{"compound": "In-Ga-Zn oxide (amorphous, 1:3:6 metal atomic ratio)", "system": "O atom (bonded to 1 In and 3 Zn; 2.57 Å from the defect) at an O vacancy holding one H (charge -1; as H on metal; the missing O was bonded to 1 In, 1 Ga and 2 Zn; nearest metals Zn at 1.5 Å, Ga at 1.7 Å, Zn at 2.0 Å, In at 2.6 Å and Ga at 3.5 Å)", "method": "LAK on r²SCAN geometries", "remark": "such values missed their lab check; a learned potential made the glass; metals trap two of the electrons, and in HSE06 such forms are almost never as stable as charge +1", "NQCC C_Q for ¹⁷O [MHz]": -1.75}
{"compound": "In-Ga-Zn oxide (amorphous, 4:2:3 metal atomic ratio)", "system": "Ga atom (neighbours O at 1.84, 1.86 and 1.90 Å; nearest metal Zn at 3.14 Å; 1.94 Å from the defect) with the most spin in its sphere at an O vacancy holding one H (charge 0; as H on metal; the missing O was bonded to 1 In, 1 Ga and 2 Zn; nearest metals Zn at 1.8 Å, Ga at 1.9 Å, Zn at 2.1 Å, In at 2.6 Å and Zn at 3.3 Å)", "method": "HSE06 on r²SCAN geometries", "remark": "not checked against measurements; a learned potential made the glass; it may ionize in a larger cell; this method's Ga and In couplings were 30 to 70% too small in two measured radicals; the isotropic part lacks core polarization; this form is never the stable one in HSE06", "a_iso for ⁶⁹Ga [MHz]": 2465, "⁶⁹Ga hyperfine tensor principal component with the smallest absolute value [MHz]": 2405, "⁶⁹Ga hyperfine tensor eigenvalue of second-largest magnitude [MHz]": 2406, "⁶⁹Ga hyperfine principal value (largest in magnitude) [MHz]": 2585}
{"compound": "gallium nitride", "system": "substitutional Mn on the Ga site next to substitutional Sn on the Ga site (Mn_Ga–Sn_Ga), charge +1, spin 2, about C1 symmetry, nucleus: Ga with 4 N at 1.94 to 1.95 Å, 3.12 Å from the atom with the most spin, mean of 2 alike", "method": "r²SCAN on HSE06 geometries", "⁶⁹Ga quadrupolar coupling constant CQ [MHz]": 3.72, "local spin population from Voronoi analysis [electrons]": 0.013}
{"compound": "the gas-phase dissociative ionization e⁻ + MoCl5(NiPr2) → MoCl5 + NiPr2⁺ (rearranged) + 2 e⁻", "method": "PBE0-D3(BJ)//ωB97X-D3(BJ)", "remark": "not checked against measurements", "Eth (thermochemical, 0 K) [eV]": 5.73}